formula & symmetry & case & theory & remark & aluminum-27 A-tensor principal value closest to zero [MHz] & intermediate-magnitude principal value of the ²⁷Al hyperfine tensor [MHz] & principal ²⁷Al hyperfine coupling of largest magnitude [MHz] \\
\hline
2H-aluminum nitride & - & Ge–O defect pair (GeAl–ON), charge -1, spin 1/2, about C1 symmetry, nucleus: Al with 4 N at 1.87 to 1.90 Å, 5.04 Å from the atom with the most spin & HSE06 & this charge is never the stable one; the isotropic part lacks core polarization & 15.6 & 15.7 & 18.8 \\
alpha-Al2O3 & R-3c & Cl on O's site next to Zn on Al's site, charge +1, spin 1/2, about C1 symmetry, nucleus: Al with 6 O at 1.85 to 1.96 Å, 1.96 Å from the atom with the most spin & HSE06 & the isotropic part lacks core polarization & -13.0 & -15.7 & -15.8 \\